First-principles data

Crystal	Symmetry	Case	Method	Remark	Anisotropic component (A∥ − A_iso)/2 of the ⁹¹Zr hyperfine tensor [MHz]
monoclinic ZrO2	P21/c	Ca-vacancy pair (CaZr–VO), charge -1, spin 1/2, on the O site with 3 Zr at a mean 2.09 Å, about C1 symmetry, nucleus: Zr with 6 O at 2.04 to 2.26 Å, with the most spin	r2SCAN on HSE06 geometries	hardly checked against measurements for such a metal; the orbital term is left out, and may be large; the isotropic part lacks core polarization; in a test radical the isotropic part was over 25% off the all-electron value	-15.2